First-principles data

With r2SCAN meta-GGA, we obtain for an O atom (bonded to 3 In; 3.24 Å from the defect) at interstitial H (charge -1; as a hydroxyl; nearest metals Ga at 2.5 Å, Zn at 2.5 Å, In at 2.7 Å, Zn at 3.0 Å and In at 3.1 Å) in reduced-density amorphous InGaZnO4 (ρ = 5.24 g cm⁻³) (remark: not checked against measurements; a learned potential made the glass; it may ionize in a larger cell; metals trap two of the electrons, and in HSE06 such forms are almost never as stable as charge +1; includes a lasting rearrangement of the glass; without the cell's charged background, about 0.2 eV higher per unit of positive charge; with the core hole its sign may differ) an initial-state O 1s core-level binding energy shift relative to the O average in the defect-free film of -0.44 eV and a change in the atom's initial-state O 1s binding energy on introducing the defect of -0.05 eV.
With CCSD(T)//ωB97X-D3(BJ), we obtain for the gas-phase dissociation AlCpCl2 → AlCl2 + Cp (remark: not checked against measurements) a dissociation energy at 0 K of 3.43 eV.